DFT results

formula	space group	case	functional	result
orthorhombic ordered In<sub>0.75</sub>Al<sub>0.25</sub>P<sub>0.5</sub>Sb<sub>0.5</sub>	Cmm2	neutral native P interstitial (P<sub>i</sub>), 32 atoms per supercell	HSE06	calculated largest energy gap near the Fermi level 0.563 eV; calculated highest occupied to lowest unoccupied eigenvalue gap 0.563 eV; net spin magnetization integrated over the cell 1 μB; largest atomic spin magnetic moment 0.188 μB
SrPtAgGa2	Cmme	Cd substituting for Ag, 1 in 6	PET-OMat-S (machine-learned potential)	energy of substitution 0.0 eV